Calculated properties

[r²SCAN] WC in P-6m2, free-standing 0.97 nm diameter [10-10] nanowire, 36 atoms per repeat, as W18C18, 300 K, current along the wire (remark: not checked against measurements; magnetic here, unlike the bulk, perhaps spuriously; functionals differ widely on its moments; another spin state competes; very sensitive to the Fermi level): ballistic conductance G with a rigid -0.1 eV shift of the Fermi level = 1.98 G₀, ballistic conductance G with a rigid +0.1 eV shift of the Fermi level = 2.87 G₀, ballistic conductance G with a rigid +0.2 eV shift of the Fermi level = 1.99 G₀
[PBEsol + non-self-consistent spin-orbit coupling on rescaled r2SCAN geometries] RuSi in Pm-3m, free-standing 0.96 nm diameter [110] nanowire, 24 atoms per repeat, as Ru12Si12, 300 K, current along the wire (remark: not checked against measurements): ballistic conductance G with a rigid -0.2 eV shift of the Fermi level = 7.21 G₀, ballistic conductance G with a rigid -0.1 eV shift of the Fermi level = 7.08 G₀, ballistic conductance G with a rigid +0.1 eV shift of the Fermi level = 6.53 G₀, ballistic conductance G with a rigid +0.2 eV shift of the Fermi level = 5.81 G₀
[r²SCAN] zirconium silicide (ZrSi2) in Cmcm, isolated [001] wire in vacuum, 1.56 nm in diameter,, 42 atoms per repeat, as Zr14Si28, 300 K, current along the wire (remark: not checked against measurements; partly reconstructed from the ideal cut): ballistic conductance G with a rigid -0.2 eV shift of the Fermi level = 4.01 G₀, ballistic conductance G with a rigid -0.1 eV shift of the Fermi level = 6.45 G₀, ballistic conductance G with a rigid +0.1 eV shift of the Fermi level = 7.74 G₀, ballistic conductance G with a rigid +0.2 eV shift of the Fermi level = 4.90 G₀
[r²SCAN] Au in Fm-3m, isolated [110] wire in vacuum, 2.3 nm in diameter,, 69 atoms per repeat, 300 K, current along the wire (remark: not checked against measurements): G_ball = 49.0 G₀, G_ballistic/A = 0.913 ×10¹⁵ S/m², ballistic conductance per unit area relative to bulk = 1.01, bulk-normalized conductivity (CRTA, same τ as bulk) = 0.867